DFT results

With r2SCAN, we obtain for an In atom (with a share of the trapped electrons; neighbours O at 2.15, 2.22 and 2.33 Å; nearest metal Zn at 3.01 Å; 2.03 Å from the defect) at an O vacancy holding one H (charge -1; as H on metal; the missing O was bonded to 2 In and 1 Ga; nearest metals Zn at 1.7 Å, In at 2.0 Å, In at 2.5 Å, Zn at 3.0 Å and Ga at 3.5 Å) in amorphous InGaZnO4 (cooled at 270 K/ps) (remark: such values missed their lab check, which had only other elements; a learned potential made the glass; it may ionize in a larger cell; metals trap two of the electrons, and in HSE06 such forms are almost never as stable as charge +1) a ¹¹⁵In nuclear quadrupole coupling constant (C_Q) of 234 MHz and a η (EFG) of 0.67.